When Zr₂V₄TaMoGe₄ (No. 107) is calculated with r2SCAN, the mean density of states in a window of roughly ±0.4 eV centred on E_F is 0.500 states/eV per atom, the isotropic shear modulus μ (Hill approximation) is 74.25 GPa, the isotropic Young's modulus in the Voigt–Reuss–Hill (VRH) scheme is 195.8 GPa, the C11 is 387.7 GPa, the C12 is 42.33 GPa and the C13 is 103.5 GPa.
We ran PBEsol on Rb₂PdS₂ (No. 36) and found that its Debye temperature from elastic constants is 188.5 K.
When V₄Mo₃Ru (No. 123) is calculated with r2SCAN, the power reflection coefficient at 589 nm is 61.99 % and the refractive index at 193 nm is 0.812.
We ran PBEsol on TiRu₂Ni (No. 123) (at the lattice parameters of WRu₂Ni) and found that its K_0 is 235 GPa.
When Bi₂STeH₂ (No. 164) is calculated with LDA, the formation enthalpy is 0.0 eV/atom.
We ran rev-vdW-DF2 on HfVS₃Te (No. 156) and found that its net spin moment is 0.2 μ_B/atom.
When TiTa2Al2 (P4/mbm) is calculated with HSE12, the calculated band gap is 0.0 eV.
We ran rVV10 on C₂₀H₁₃Br₂N (No. 2) and found that its K_0 is 10 GPa.
When YAgCuCd (No. 216) is calculated with r2SCAN, the mean density of states in a window of roughly ±0.2 eV centred on E_F is 0.653 states/eV per atom and the mean carrier speed at the Fermi energy is 5.291 10⁵ m/s.
We ran r2SCAN on ordered GaP₀.₂₅As₀.₂₅Sb₀.₅ (No. 38) (pressure: 1 GPa) and found that its mean atomic volume is 25 Å3/atom.
When CuAgSbO₃ (No. 7) (at the lattice parameters of CuAgBiO₃) is calculated with HSE12s+SOC, the calculated minimum direct band gap is 2.258 eV.
When MgMnCu₄Zn₂ (No. 123) ((100) biaxial strain, ε_∥ = +3%, ε_⊥ = 0) is calculated with PBEsol, the mean density of states in a window of roughly ±0.4 eV centred on E_F is 0.369 states/eV per atom, the maximum atom-resolved spin moment is 3.518 μ_B, the E(ε) − E(0) is 16.88 meV atom⁻¹ and the average of the two in-plane principal stresses (tension taken as positive) is 6.731 GPa.